DFT results

| compound | symmetry | functional | remark | net moment [μB/atom] |
|---|---|---|---|---|
| hexagonal Tl₂TaMoS₄ | P-6m2 | rev-vdW-DF2 | - | 0.0 |
| bulk Janus 2H-molybdenum sulfoselenide | - | r2SCAN+rVV10 | - | 0.0 |
| trigonal Sr₂Cl | P-3m1 | r²SCAN | - | 0.3 |
| tetragonal Li₃Pt₂H₃ | I4/mmm | GGA-PBEsol | - | 0.0 |
| orthorhombic RbAuO₂ | Cmcm | HSE | - | 0.0 |
| tetragonal SmCo₂N₂ | I4/mmm | GGA-PBEsol | 4f moments left out | 0.0 |
| α-trisodium hexafluoroaluminate | - | r²SCAN | - | 0.0 |
| Ti2AlN | P63/mmc | r²SCAN | - | 0.0 |
| MgPd(SO4)2 | P21/c | r²SCAN | - | 0.0 |
| hexagonal yttrium monoaluminate | P6₃/mmc | r²SCAN | - | 0.0 |
| tetragonal Na₂Hg₃PbBi₄ | P4/mmm | r2SCAN+rVV10 | - | 0.0 |
| LiPb2InSe4 | C2/m | r2SCAN+rVV10 | - | 0.0 |
| PbSb2S4 | R-3m | HSE | - | 0.0 |
| Ir5PtBe3 | I4mm | r²SCAN | - | 0.0 |
| orthorhombic cesium strontium iodide (CsSrI₃) | Pnma | r²SCAN | - | 0.0 |
| rhombohedral SrScS₂ | R-3m | r²SCAN | - | 0.0 |
| tetragonal KPt₂B₂ | I4/mmm | r²SCAN | - | 0.0 |
| orthorhombic LaMgNiIn₃ | Cmcm | r²SCAN | - | 0.0 |
| tetragonal Ti₂TcH₂ | I4/mmm | GGA-PBEsol | - | 0.0 |
| orthorhombic Zr₃CTe | Cmcm | r²SCAN | - | 0.0 |
| orthorhombic CdBrF | Pnma | r2SCAN+D3 | - | 0.0 |
| tetragonal AgSiF₅ | I-4 | r²SCAN | - | 0.0 |
| monoclinic NiCr₂Se₂S₂ | C2/m | r²SCAN | - | 0.0 |
| rhombohedral NaCu₄P₂ | R-3m | r2SCAN+rVV10 | - | 0.0 |
| Sr3O2(O2) | C2/m | r²SCAN | - | 0.0 |
| trigonal PbGe₄SiTe₆ | P3m1 | r2SCAN+rVV10 | - | 0.0 |
| RbBaTeCl | R3m | r²SCAN | - | 0.0 |
| tetragonal LiMg₂AlTe₄ | I-4 | r2SCAN+rVV10 | - | 0.0 |
| Y5Se7 | C2/m | r²SCAN | - | 0.0 |
| Y3Cl7 | P3m1 | r2SCAN+D4 | - | 0.0 |
| triclinic Ga₂Te₁₁(NH₂)₂ | P1 | HSE06+D3 | - | 0.0 |
| rhombohedral La₂TeF₄ | R-3m | r²SCAN | - | 0.0 |